* O-loss channel forming SbF₂⁻ in DEA to gaseous SbOF₂: ωB97M-V//ωB97X-D3(BJ) (remark: not checked against measurements) thermodynamic threshold (T = 0 K) 1.75 eV
* gas-phase ion-pair formation e⁻ + Si(iBu)F2 → Si(iBu)F⁺ + F⁻ + e⁻: r²SCAN-D4//ωB97X-D3(BJ) (remark: not checked against measurements) thermodynamic threshold (T = 0 K) 10.03 eV
* the gas-phase dissociative electron attachment e⁻ + Sn(OAc)2 → Sn(OAc)⁻ (rearranged) + OAc: ωB97M-V//ωB97X-D3(BJ) (remark: not checked against measurements) thermodynamic threshold (T = 0 K) 3.50 eV
* gas-phase dissociative ionization e⁻ + BaMe2 → BaMe + CH3⁺ + 2 e⁻: CCSD(T)//ωB97X-D3(BJ) (remark: not checked against measurements) thermodynamic threshold (T = 0 K) 11.81 eV
* the gas-phase ion-pair formation e⁻ + AlMe(SH) → Al(SH)⁺ + CH3⁻ + e⁻: ωB97M-V//ωB97X-D3(BJ) (remark: not checked against measurements) thermodynamic threshold (T = 0 K) 10.09 eV
* the gas-phase dissociative electron attachment e⁻ + SiH3(NEtMe) → SiH3 + NEtMe⁻: PBE0-D3(BJ)//ωB97X-D3(BJ) (remark: not checked against measurements) thermodynamic threshold (T = 0 K) 3.08 eV
* the gas-phase dissociative ionization e⁻ + ZrMeF → ZrMe + F⁺ + 2 e⁻: PBE0-D3(BJ)//ωB97X-D3(BJ) (remark: not checked against measurements; a ground state's spin is unsure) thermodynamic threshold (T = 0 K) 24.14 eV
* WFCl₂ + Cl⁺ + 2e⁻ channel in the electron ionization of gas-phase WFCl₃: r²SCAN-D4//ωB97X-D3(BJ) (remark: not checked against measurements) thermodynamic threshold (T = 0 K) 16.99 eV
* the gas-phase dissociative electron attachment e⁻ + SnHBr3 → SnHBr2 + Br⁻: r²SCAN-D4//ωB97X-D3(BJ) (remark: not checked against measurements) thermodynamic threshold (T = 0 K) -0.22 eV
* gas-phase ion-pair formation e⁻ + BMe(NH2)2 → BMe(NH2)⁺ + NH2⁻ + e⁻: CCSD(T)//ωB97X-D3(BJ) (remark: not checked against measurements) thermodynamic threshold (T = 0 K) 10.83 eV
* gas-phase dissociative ionization e⁻ + BMeI2 → BMeI + I⁺ + 2 e⁻: B2GP-PLYP-D3(BJ)//ωB97X-D3(BJ) (remark: not checked against measurements) thermodynamic threshold (T = 0 K) 13.76 eV
* gas-phase dissociative electron attachment e⁻ + CH2NHMe → CH2=NH + CH3⁻, parent molecule: methylaminomethyl radical: r²SCAN-D4//ωB97X-D3(BJ) (remark: not checked against measurements) thermodynamic threshold (T = 0 K) 1.03 eV
* gas-phase dissociative ionization e⁻ + IrCp(C2H4)2 → IrCp(C2H4) + C2H4⁺ + 2 e⁻: B2GP-PLYP-D3(BJ)//ωB97X-D3(BJ) (remark: not checked against measurements) thermodynamic threshold (T = 0 K) 12.56 eV
* dissociative attachment process e + AlCl₃(AsH₃) → Cl⁻ + AlCl₂(AsH₃) in the gas phase: r²SCAN-D4//ωB97X-D3(BJ) (remark: not checked against measurements) thermodynamic threshold (T = 0 K) 1.48 eV
* O-loss channel forming V(OH)₃⁻ in DEA to gaseous VO(OH)₃: r²SCAN-D4//ωB97X-D3(BJ) (remark: not checked against measurements) thermodynamic threshold (T = 0 K) 5.97 eV
* gas-phase dissociative ionization e⁻ + SiPhF3 → SiF3⁺ + Ph + 2 e⁻: PBE0-D3(BJ)//ωB97X-D3(BJ) (remark: not checked against measurements) thermodynamic threshold (T = 0 K) 13.77 eV
* the gas-phase dissociative electron attachment e⁻ + GeCl(NH2)2 → GeCl(NH2)⁻ + NH2: CCSD(T)//ωB97X-D3(BJ) (remark: not checked against measurements) thermodynamic threshold (T = 0 K) 0.92 eV
* the gas-phase dissociative ionization e⁻ + RhF2(NH2) → RhF(NH2) + F⁺ + 2 e⁻: PBE0-D3(BJ)//ωB97X-D3(BJ) (remark: not checked against measurements; a ground state's spin is unsure) thermodynamic threshold (T = 0 K) 20.85 eV
* gas-phase dissociative electron attachment e⁻ + PH2(OSiMe3) → PH2 + OSiMe3⁻: B2GP-PLYP-D3(BJ)//ωB97X-D3(BJ) (remark: not checked against measurements) thermodynamic threshold (T = 0 K) 1.01 eV
* gas-phase dissociative ionization e⁻ + BMe(OiPr) → BMe⁺ + OiPr + 2 e⁻: B2GP-PLYP-D3(BJ)//ωB97X-D3(BJ) (remark: not checked against measurements) thermodynamic threshold (T = 0 K) 13.48 eV
* reaction Ni(CO)₃(PH₃)(g) + e⁻ → Ni(CO)₂(PH₃)⁺(g) + CO(g) + 2e⁻: PBE0-D3(BJ)//ωB97X-D3(BJ) (remark: not checked against measurements; the double hybrid and the other functionals disagree) thermodynamic threshold (T = 0 K) 8.32 eV
* gas-phase ion-pair formation e⁻ + Si(NMe2)2(OMe) → Si(NMe2)(OMe)⁺ + NMe2⁻ + e⁻: PBE0-D3(BJ)//ωB97X-D3(BJ) (remark: not checked against measurements) thermodynamic threshold (T = 0 K) 9.42 eV
* the gas-phase dissociative electron attachment e⁻ + ZrHCl2 → ZrCl2⁻ + H: B2GP-PLYP-D3(BJ)//ωB97X-D3(BJ) (remark: not checked against measurements) thermodynamic threshold (T = 0 K) 1.55 eV
* gas-phase dissociative ionization e⁻ + GeMe(SiH3) → GeMe + SiH3⁺ + 2 e⁻: PBE0-D3(BJ)//ωB97X-D3(BJ) (remark: not checked against measurements) thermodynamic threshold (T = 0 K) 10.59 eV